an O vacancy in amorphous InGaZnO4, mean over samples by HSE06 (relaxed in HSE06) + transition-state theory with r2SCAN prefactors (remark: a learned potential made the glass; not checked against measurements) -> lg(D / cm² s⁻¹) at 100 °C, Fermi level at E$_C$, with trapping at charge 0 -19.9, lg(D / cm² s⁻¹) at 200 °C, Fermi level at E$_C$, with trapping at charge 0 -15.9, lg(D / cm² s⁻¹) at 300 °C, Fermi level at E$_C$, with trapping at charge 0 -13.4, lg(D / cm² s⁻¹) at 400 °C, Fermi level at E$_C$, with trapping at charge 0 -11.6
O-site vacancy in 1:2 In:Ga amorphous oxide (cation atomic ratio), independent structural model 7 with 180 atoms by HISS + transition-state theory with r2SCAN prefactors (remark: a learned potential made the glass; not checked against measurements) -> lg(D / cm² s⁻¹) at 100 °C, Fermi level at E$_C$, with trapping at charge 0 -35.0, lg(D / cm² s⁻¹) at 200 °C, Fermi level at E$_C$, with trapping at charge 0 -27.6, lg(D / cm² s⁻¹) at 300 °C, Fermi level at E$_C$, with trapping at charge 0 -22.7, lg(D / cm² s⁻¹) at 400 °C, Fermi level at E$_C$, with trapping at charge 0 -19.3
amorphous indium gallium zinc oxide (In:Ga:Zn = 3:2:1 in atomic ratio) with interstitial hydrogen, independent structural model 5 with 174 atoms by HISS + transition-state theory with r2SCAN prefactors (remark: a learned potential made the glass; the activation energy is too high, to judge by measurements) -> defect diffusivity at 100 °C in charge state +1, as log10(D in cm²/s) -16.0, defect diffusivity at 200 °C in charge state +1, as log10(D in cm²/s) -12.9, defect diffusivity at 300 °C in charge state +1, as log10(D in cm²/s) -10.9, defect diffusivity at 400 °C in charge state +1, as log10(D in cm²/s) -9.5
O-site vacancy in 1:2 In:Zn amorphous oxide (cation atomic ratio), sample-averaged by HSE06 + transition-state theory with r2SCAN prefactors (remark: a learned potential made the glass; not checked against measurements) -> lg(D / cm² s⁻¹) at 100 °C, Fermi level at E$_C$, with trapping at charge 0 -17.5, lg(D / cm² s⁻¹) at 200 °C, Fermi level at E$_C$, with trapping at charge 0 -14.0, lg(D / cm² s⁻¹) at 300 °C, Fermi level at E$_C$, with trapping at charge 0 -11.8, lg(D / cm² s⁻¹) at 400 °C, Fermi level at E$_C$, with trapping at charge 0 -10.3
amorphous indium gallium zinc oxide (In:Ga:Zn = 1:1:2 in atomic ratio) with interstitial hydrogen, independent structural model 8 with 162 atoms by DD-PBE0 + transition-state theory with r2SCAN prefactors (remark: a learned potential made the glass; the activation energy is too high, to judge by measurements) -> lg(D / cm² s⁻¹) at 100 °C, Fermi level at E$_C$, with trapping at charge -1 -17.6, lg(D / cm² s⁻¹) at 200 °C, Fermi level at E$_C$, with trapping at charge -1 -14.2, lg(D / cm² s⁻¹) at 300 °C, Fermi level at E$_C$, with trapping at charge -1 -12.0, lg(D / cm² s⁻¹) at 400 °C, Fermi level at E$_C$, with trapping at charge -1 -10.5
an O vacancy in amorphous Ga-Zn oxide (Ga:Zn = 1:5), 150-atom sample no. 2 by r2SCAN + transition-state theory (remark: a learned potential made the glass; not checked against measurements) -> lg(D / cm² s⁻¹) at 100 °C, Fermi level at E$_C$, with trapping at charge 0 -24.6, lg(D / cm² s⁻¹) at 200 °C, Fermi level at E$_C$, with trapping at charge 0 -19.6, lg(D / cm² s⁻¹) at 300 °C, Fermi level at E$_C$, with trapping at charge 0 -16.4, lg(D / cm² s⁻¹) at 400 °C, Fermi level at E$_C$, with trapping at charge 0 -14.1
O vacancy in amorphous In–Ga–Zn–O with a cation ratio In:Ga:Zn of 1:3:2, independent structural model 7 with 168 atoms by HISS + transition-state theory with r2SCAN prefactors (remark: a learned potential made the glass; not checked against measurements) -> defect diffusivity at 100 °C in charge state +2, as log10(D in cm²/s) -20.9, defect diffusivity at 200 °C in charge state +2, as log10(D in cm²/s) -16.7, defect diffusivity at 300 °C in charge state +2, as log10(D in cm²/s) -14.0, defect diffusivity at 400 °C in charge state +2, as log10(D in cm²/s) -12.1
an O vacancy in amorphous In-Ga-Zn oxide (In:Ga:Zn = 1:2:1), 171-atom sample no. 1 by r2SCAN + transition-state theory (remark: a learned potential made the glass; not checked against measurements) -> lg(D / cm² s⁻¹) at 100 °C, Fermi level at E$_C$, with trapping at charge 0 -22.1, lg(D / cm² s⁻¹) at 200 °C, Fermi level at E$_C$, with trapping at charge 0 -17.4, lg(D / cm² s⁻¹) at 300 °C, Fermi level at E$_C$, with trapping at charge 0 -14.4, lg(D / cm² s⁻¹) at 400 °C, Fermi level at E$_C$, with trapping at charge 0 -12.3
H_i in a-In$_2$O$_3$, independent structural model 5 with 180 atoms by HSE06 (relaxed in HSE06) + transition-state theory with r2SCAN prefactors (remark: a learned potential made the glass; the activation energy is too high, to judge by measurements) -> defect diffusivity at 100 °C in charge state +1, as log10(D in cm²/s) -18.4, defect diffusivity at 200 °C in charge state +1, as log10(D in cm²/s) -14.7, defect diffusivity at 300 °C in charge state +1, as log10(D in cm²/s) -12.3, defect diffusivity at 400 °C in charge state +1, as log10(D in cm²/s) -10.6
interstitial hydrogen in amorphous gallium zinc oxide (Ga:Zn = 1:1), sample-averaged by HISS + transition-state theory with r2SCAN prefactors (remark: a learned potential made the glass; the activation energy is too high, to judge by measurements) -> defect diffusivity at 100 °C in charge state +1, as log10(D in cm²/s) -19.2, defect diffusivity at 200 °C in charge state +1, as log10(D in cm²/s) -15.4, defect diffusivity at 300 °C in charge state +1, as log10(D in cm²/s) -12.9, defect diffusivity at 400 °C in charge state +1, as log10(D in cm²/s) -11.1
interstitial hydrogen in amorphous indium gallium oxide (In:Ga = 1:5), independent structural model 1 with 180 atoms by HISS + transition-state theory with r2SCAN prefactors (remark: a learned potential made the glass; the activation energy is too high, to judge by measurements) -> lg(D / cm² s⁻¹) at 100 °C, Fermi level at E$_C$, with trapping at charge -1 -20.6, lg(D / cm² s⁻¹) at 200 °C, Fermi level at E$_C$, with trapping at charge -1 -16.6, lg(D / cm² s⁻¹) at 300 °C, Fermi level at E$_C$, with trapping at charge -1 -14.0, lg(D / cm² s⁻¹) at 400 °C, Fermi level at E$_C$, with trapping at charge -1 -12.1
interstitial hydrogen in amorphous indium zinc oxide (In:Zn = 2:1), sample-averaged by r2SCAN + transition-state theory (remark: a learned potential made the glass; the activation energy is too high, to judge by measurements) -> defect diffusivity at 100 °C in charge state +1, as log10(D in cm²/s) -18.6, defect diffusivity at 200 °C in charge state +1, as log10(D in cm²/s) -15.0, defect diffusivity at 300 °C in charge state +1, as log10(D in cm²/s) -12.6, defect diffusivity at 400 °C in charge state +1, as log10(D in cm²/s) -11.0
amorphous indium gallium zinc oxide (In:Ga:Zn = 1:4:1 in atomic ratio) with interstitial hydrogen, independent structural model 2 with 174 atoms by DD-PBE0 + transition-state theory with r2SCAN prefactors (remark: a learned potential made the glass; the activation energy is too high, to judge by measurements) -> lg(D / cm² s⁻¹) at 100 °C, Fermi level at E$_C$, with trapping at charge -1 -27.6, lg(D / cm² s⁻¹) at 200 °C, Fermi level at E$_C$, with trapping at charge -1 -21.9, lg(D / cm² s⁻¹) at 300 °C, Fermi level at E$_C$, with trapping at charge -1 -18.1, lg(D / cm² s⁻¹) at 400 °C, Fermi level at E$_C$, with trapping at charge -1 -15.4
amorphous indium gallium zinc oxide (In:Ga:Zn = 2:1:2 in atomic ratio) with interstitial hydrogen, sample-averaged by r2SCAN + transition-state theory (remark: a learned potential made the glass; the activation energy is too high, to judge by measurements) -> lg(D / cm² s⁻¹) at 100 °C, Fermi level at E$_C$, with trapping at charge -1 -18.0, lg(D / cm² s⁻¹) at 200 °C, Fermi level at E$_C$, with trapping at charge -1 -14.5, lg(D / cm² s⁻¹) at 300 °C, Fermi level at E$_C$, with trapping at charge -1 -12.3, lg(D / cm² s⁻¹) at 400 °C, Fermi level at E$_C$, with trapping at charge -1 -10.7
amorphous indium gallium zinc oxide (In:Ga:Zn = 2:1:1 in atomic ratio) with interstitial hydrogen, independent structural model 1 with 171 atoms by r2SCAN + transition-state theory (remark: a learned potential made the glass; the activation energy is too high, to judge by measurements) -> defect diffusivity at 100 °C in charge state +1, as log10(D in cm²/s) -15.2, defect diffusivity at 200 °C in charge state +1, as log10(D in cm²/s) -12.2, defect diffusivity at 300 °C in charge state +1, as log10(D in cm²/s) -10.3, defect diffusivity at 400 °C in charge state +1, as log10(D in cm²/s) -9.0
interstitial hydrogen in amorphous gallium zinc oxide (Ga:Zn = 5:1), independent structural model 7 with 174 atoms by DD-PBE0 + transition-state theory with r2SCAN prefactors (remark: a learned potential made the glass; the activation energy is too high, to judge by measurements) -> lg(D / cm² s⁻¹) at 100 °C, Fermi level at E$_C$, with trapping at charge -1 -27.7, lg(D / cm² s⁻¹) at 200 °C, Fermi level at E$_C$, with trapping at charge -1 -22.1, lg(D / cm² s⁻¹) at 300 °C, Fermi level at E$_C$, with trapping at charge -1 -18.5, lg(D / cm² s⁻¹) at 400 °C, Fermi level at E$_C$, with trapping at charge -1 -15.9
interstitial H in amorphous In-Ga-Zn oxide (In:Ga:Zn = 2:3:1), 174-atom sample no. 3 by HSE06 (relaxed in HSE06) + transition-state theory with r2SCAN prefactors (remark: a learned potential made the glass; the activation energy is too high, to judge by measurements) -> lg(D / cm² s⁻¹) at 100 °C, Fermi level at E$_C$, with trapping at charge -1 -16.9, lg(D / cm² s⁻¹) at 200 °C, Fermi level at E$_C$, with trapping at charge -1 -13.8, lg(D / cm² s⁻¹) at 300 °C, Fermi level at E$_C$, with trapping at charge -1 -11.7, lg(D / cm² s⁻¹) at 400 °C, Fermi level at E$_C$, with trapping at charge -1 -10.2
interstitial H in amorphous Ga-Zn oxide (Ga:Zn = 1:2), 156-atom sample no. 6 by HISS + transition-state theory with r2SCAN prefactors (remark: a learned potential made the glass; the activation energy is too high, to judge by measurements; a lower path may be missing) -> lg(D / cm² s⁻¹) at 100 °C, Fermi level at E$_C$, with trapping at charge -1 -22.8, lg(D / cm² s⁻¹) at 200 °C, Fermi level at E$_C$, with trapping at charge -1 -18.2, lg(D / cm² s⁻¹) at 300 °C, Fermi level at E$_C$, with trapping at charge -1 -15.2, lg(D / cm² s⁻¹) at 400 °C, Fermi level at E$_C$, with trapping at charge -1 -13.0
interstitial H in amorphous In-Ga-Zn oxide (In:Ga:Zn = 1:1:4), 156-atom sample no. 6 by HSE06 (relaxed in HSE06) + transition-state theory with r2SCAN prefactors (remark: a learned potential made the glass; the activation energy is too high, to judge by measurements) -> defect diffusivity at 100 °C in charge state +1, as log10(D in cm²/s) -17.1, defect diffusivity at 200 °C in charge state +1, as log10(D in cm²/s) -13.7, defect diffusivity at 300 °C in charge state +1, as log10(D in cm²/s) -11.4, defect diffusivity at 400 °C in charge state +1, as log10(D in cm²/s) -9.8
O-site vacancy in 1:1 In:Ga amorphous oxide (cation atomic ratio), independent structural model 2 with 180 atoms by r2SCAN + transition-state theory (remark: a learned potential made the glass; not checked against measurements; corrected for the glass's own relaxation) -> defect diffusivity at 100 °C in charge state +2, as log10(D in cm²/s) -18.3, defect diffusivity at 200 °C in charge state +2, as log10(D in cm²/s) -14.9, defect diffusivity at 300 °C in charge state +2, as log10(D in cm²/s) -12.6, defect diffusivity at 400 °C in charge state +2, as log10(D in cm²/s) -11.1
O vacancy in amorphous In–Ga–Zn–O with a cation ratio In:Ga:Zn of 3:1:2, independent structural model 3 with 168 atoms by HSE06 (relaxed in HSE06) + transition-state theory with r2SCAN prefactors (remark: a learned potential made the glass; not checked against measurements; corrected for the glass's own relaxation) -> lg(D / cm² s⁻¹) at 100 °C, Fermi level at E$_C$, with trapping at charge 0 -20.5, lg(D / cm² s⁻¹) at 200 °C, Fermi level at E$_C$, with trapping at charge 0 -16.4, lg(D / cm² s⁻¹) at 400 °C, Fermi level at E$_C$, with trapping at charge 0 -11.9
amorphous indium gallium zinc oxide (In:Ga:Zn = 3:1:1 in atomic ratio) with interstitial hydrogen, independent structural model 4 with 168 atoms by HSE06 + transition-state theory with r2SCAN prefactors (remark: a learned potential made the glass; the activation energy is too high, to judge by measurements) -> defect diffusivity at 100 °C in charge state +1, as log10(D in cm²/s) -16.6, defect diffusivity at 200 °C in charge state +1, as log10(D in cm²/s) -13.6, defect diffusivity at 300 °C in charge state +1, as log10(D in cm²/s) -11.6, defect diffusivity at 400 °C in charge state +1, as log10(D in cm²/s) -10.2
H_i in a-Ga$_2$O$_3$, independent structural model 2 with 180 atoms by HISS + transition-state theory with r2SCAN prefactors (remark: a learned potential made the glass; the activation energy is too high, to judge by measurements) -> lg(D / cm² s⁻¹) at 100 °C, Fermi level at E$_C$, with trapping at charge -1 -33.8, lg(D / cm² s⁻¹) at 200 °C, Fermi level at E$_C$, with trapping at charge -1 -26.8, lg(D / cm² s⁻¹) at 300 °C, Fermi level at E$_C$, with trapping at charge -1 -22.3, lg(D / cm² s⁻¹) at 400 °C, Fermi level at E$_C$, with trapping at charge -1 -19.1
interstitial hydrogen in amorphous indium zinc oxide (In:Zn = 1:5), sample-averaged by HSE06 + transition-state theory with r2SCAN prefactors (remark: a learned potential made the glass; the activation energy is too high, to judge by measurements) -> defect diffusivity at 100 °C in charge state +1, as log10(D in cm²/s) -16.7, defect diffusivity at 200 °C in charge state +1, as log10(D in cm²/s) -13.5, defect diffusivity at 300 °C in charge state +1, as log10(D in cm²/s) -11.4, defect diffusivity at 400 °C in charge state +1, as log10(D in cm²/s) -10.0
O-site vacancy in 1:3 In:Zn amorphous oxide (cation atomic ratio), independent structural model 1 with 153 atoms by HISS + transition-state theory with r2SCAN prefactors (remark: a learned potential made the glass; not checked against measurements) -> lg(D / cm² s⁻¹) at 100 °C, Fermi level at E$_C$, with trapping at charge 0 -18.0, lg(D / cm² s⁻¹) at 200 °C, Fermi level at E$_C$, with trapping at charge 0 -14.1, lg(D / cm² s⁻¹) at 300 °C, Fermi level at E$_C$, with trapping at charge 0 -11.5, lg(D / cm² s⁻¹) at 400 °C, Fermi level at E$_C$, with trapping at charge 0 -9.7
O-site vacancy in 2:1 Ga:Zn amorphous oxide (cation atomic ratio), independent structural model 3 with 168 atoms by r2SCAN + transition-state theory (remark: a learned potential made the glass; not checked against measurements) -> lg(D / cm² s⁻¹) at 100 °C, Fermi level at E$_C$, with trapping at charge 0 -24.4, lg(D / cm² s⁻¹) at 200 °C, Fermi level at E$_C$, with trapping at charge 0 -19.4, lg(D / cm² s⁻¹) at 300 °C, Fermi level at E$_C$, with trapping at charge 0 -16.1, lg(D / cm² s⁻¹) at 400 °C, Fermi level at E$_C$, with trapping at charge 0 -13.8
O vacancy in amorphous In–Ga–Zn–O with a cation ratio In:Ga:Zn of 10:1:1, independent structural model 2 with 177 atoms by HISS + transition-state theory with r2SCAN prefactors (remark: a learned potential made the glass; not checked against measurements; the highest saddle's energy is only estimated) -> defect diffusivity at 100 °C in charge state +2, as log10(D in cm²/s) -21.0, defect diffusivity at 200 °C in charge state +2, as log10(D in cm²/s) -17.0, defect diffusivity at 300 °C in charge state +2, as log10(D in cm²/s) -14.4, defect diffusivity at 400 °C in charge state +2, as log10(D in cm²/s) -12.6